[PBEsol] Ti4Hf4CN7 [Amm2], at 20 GPa: longest distance from Hf to its first shell of neighbours = 2.204 Å, change in volume = -6.036 %
[PBE] HfSiO4 [Cmmm], (001) in-plane biaxial strain of -3%: longest distance from Hf to its first shell of neighbours = 2.042 Å, strain normal to the (001) plane = 2.164 %
[PBEsol] TiHf [Pmm2], +1% uniaxial strain along [100]: longest distance from Hf to its first shell of neighbours = 3.203 Å, mean transverse strain = -0.209 %
[LDA] hafnium zirconium niobium oxide (Hf2ZrNbO8) [Pmm2], (010) in-plane biaxial strain of +1.2%: longest distance from Hf to its first shell of neighbours = 2.354 Å, strain normal to the (010) plane = -0.907 %
[r²SCAN] Hf2TiGeO8 [P2], uniaxial strain ε = -1.5% along [001]: longest distance from Hf to its first shell of neighbours = 2.105 Å, mean transverse strain = 0.508 %
[PBE] hafnium tin oxide (Hf3SnO8) [Pmm2], uniaxial strain ε = -2% along [100]: longest distance from Hf to its first shell of neighbours = 2.095 Å, mean transverse strain = 0.819 %
[PBEsol] HfZrTi2Ge4Si4 [C2], uniaxial strain ε = +1.2% along [100]: longest distance from Hf to its first shell of neighbours = 2.891 Å, mean transverse strain = -0.205 %
[PBEsol] MgHfTiO5 [Amm2]: longest distance from Hf to its first shell of neighbours = 2.213 Å
[PBEsol] polar orthorhombic HfO2 [Pca2_1], uniaxial strain ε = +0.8% along [010]: longest distance from Hf to its first shell of neighbours = 2.219 Å, mean transverse strain = -0.225 %
[PBE] HfSi2O6 [C222], (100) in-plane biaxial strain of -2.4%: longest distance from Hf to its first shell of neighbours = 1.943 Å, strain normal to the (100) plane = 2.392 %
[PBEsol] hafnium zirconium niobium nitride (HfZr2Nb2N5) [Cm], uniaxial strain ε = -3% along [010]: longest distance from Hf to its first shell of neighbours = 2.294 Å, mean transverse strain = 0.856 %
[PBEsol] HfTiO4 [C2/m], -2.4% biaxial strain in the (001) plane: longest distance from Hf to its first shell of neighbours = 2.156 Å, strain normal to the (001) plane = 2.632 %
[PBE] hafnium zirconium titanium oxide (Hf2ZrTiO8) [C2/m], (001) in-plane biaxial strain of -2.25%: longest distance from Hf to its first shell of neighbours = 2.101 Å, strain normal to the (001) plane = 2.704 %
[PBE] hafnium zirconium titanium oxide (HfZrTi2O8) [C2/m], uniaxial strain ε = -2.25% along [001]: longest distance from Hf to its first shell of neighbours = 2.103 Å, mean transverse strain = 0.802 %
[PBE+D3(BJ)] hafnium molybdenum sulfide (HfMoS4) [Pm], (001) in-plane biaxial strain of +2%: longest distance from Hf to its first shell of neighbours = 2.591 Å, strain normal to the (001) plane = -1.050 %
[PBEsol] hafnium titanium oxide (HfTi3O8) [P2/m], (001) in-plane biaxial strain of -1.5%: longest distance from Hf to its first shell of neighbours = 2.083 Å, strain normal to the (001) plane = 1.868 %
[PBEsol] HfGe2SiO8 [Cmmm]: longest distance from Hf to its first shell of neighbours = 2.039 Å
[r²SCAN+D3(BJ)] Hf2TiS3Se3 [Cm], (001) in-plane biaxial strain of +0.75%: longest distance from Hf to its first shell of neighbours = 2.656 Å, strain normal to the (001) plane = -0.345 %
[r²SCAN] HfWO5 [Pm], +1.2% uniaxial strain along [001]: longest distance from Hf to its first shell of neighbours = 2.163 Å, mean transverse strain = -0.221 %
[PBEsol] hafnium zirconium oxide (HfZrO4) [Pc], uniaxial strain ε = +0.8% along [010]: longest distance from Hf to its first shell of neighbours = 2.232 Å, mean transverse strain = -0.213 %
[LDA] hafnium vanadium oxide (HfVO4) [Pmc2_1], uniaxial strain ε = -0.5% along [001]: longest distance from Hf to its first shell of neighbours = 2.090 Å
[PBEsol] hafnium niobium titanium silicide (HfNbTi2Si4) [Pmmm]: longest distance from Hf to its first shell of neighbours = 2.965 Å
[PBE+D3(BJ)] HfPtS2Se2 [Pm], -2% uniaxial strain along [010]: longest distance from Hf to its first shell of neighbours = 2.708 Å
[PBEsol] hafnium titanium vanadium nitride (Hf2TiVN4) [Cmmm], (001) in-plane biaxial strain of +1%: longest distance from Hf to its first shell of neighbours = 2.195 Å, strain normal to the (001) plane = -0.636 %
[PBEsol] hafnium zirconium oxide (Hf3ZrO8) [Pmm2], 6 GPa: longest distance from Hf to its first shell of neighbours = 2.062 Å, change in volume = -2.830 %
[LDA] titanium tungsten hafnium silicide (TiW2HfSi4) [Pmm2]: longest distance from Hf to its first shell of neighbours = 2.969 Å
[PBE] HfTiGe2Si2 [F222], -2.4% biaxial strain in the (001) plane: longest distance from Hf to its first shell of neighbours = 2.850 Å, strain normal to the (001) plane = 0.916 %
[PBE] hafnium titanium molybdenum silicide (Hf2TiMoSi2) [P2_1/m], (010) in-plane biaxial strain of -1.2%: longest distance from Hf to its first shell of neighbours = 3.115 Å, strain normal to the (010) plane = 1.343 %
[PBE] hafnium zirconium oxide (HfZr3O8) [Pmm2], (100) in-plane biaxial strain of -1.6%: longest distance from Hf to its first shell of neighbours = 2.087 Å, strain normal to the (100) plane = 1.289 %
[LDA] orthorhombic CaHfO3, (100) in-plane biaxial strain of +0.5%: longest distance from Hf to its first shell of neighbours = 2.067 Å, strain normal to the (100) plane = -0.341 %
[PBEsol] Hf-Zr-Sn compound Hf4Zr3Sn [Pmm2], uniaxial strain ε = -1% along [010]: longest distance from Hf to its first shell of neighbours = 3.205 Å, mean transverse strain = 0.303 %
[PBE] FeB-type HfSi, uniaxial strain ε = -0.5% along [100]: longest distance from Hf to its first shell of neighbours = 2.885 Å, mean transverse strain = 0.147 %